α-AgSbS<sub>2</sub> (space group C2/c) (-0.75% uniaxial strain parallel to [001]) was studied in PBE0@PBE, where its calculated smallest direct gap equals 2.998 eV. In experiments on unstrained AgSbS2 (miargyrite, C2/c), the band gap is 1.7 eV. Within LDA, Cd3Zn2S3Se2 (space group R3m) (-1.5% uniaxial strain along [1-100]) is found to have a mean electron effective mass of 0.10 m_e. Within HSE, L21 VFe<sub>2</sub>Al is found to have a calculated band gap of 1.23 eV. MgCdZn<sub>2</sub>S<sub>4</sub> (space group P3m1) was studied in HSE06@PBE, where its calculated band gap equals 2.77 eV. WS3 (space group P4/nmm) was studied in r²SCAN, where its volume equals 30.2 Å³/atom. Within PET-OMat-S (machine-learned potential), Cu<sub>5</sub>NiSn<sub>2</sub> (space group Amm2) (-1% biaxial strain parallel to (010)) is found to have an energy relative to the unstrained cell of 1.570 meV/atom and a mean in-plane stress, positive in tension of -1.689 GPa. TiTaRuCu (space group F-43m) (pressure: 2 GPa) was studied in GGA-PBE, where its volume equals 15.0 Å³/atom. Within vdW-DF, TaNbAsP (space group Imm2) (-1.5% biaxial strain parallel to (001)) (remark: doubtful: the average over energy may be far from the value at the Fermi level itself, and can even change the other way) is found to have a density of states within about 0.2 eV of the Fermi level of 0.161 states/eV per atom. AgAlS<sub>2</sub> (space group R3m) was studied in PBE+D3(BJ), where its calculated band gap equals 1.66 eV. Experiment gives AgAlS2 (chalcopyrite, I-42d) a band gap of 3.13 eV. MoWSe<sub>4</sub> (space group P-3m1) was studied in GFN1-xTB (tight binding), where its volume equals 19.3 Å³/atom. MoSTe (space group Cm) (+3% uniaxial strain parallel to [001]) was studied in PET-OMat-S+D3(BJ) (machine-learned potential), where its volume equals 21.5 Å³/atom. AlB<sub>3</sub>N<sub>4</sub> (space group Pmm2) (pressure: 4.5 GPa) was studied in GFN1-xTB (tight binding) (remark: doubtful), where its hole mass (harmonic mean over directions) equals 1.965 m_e.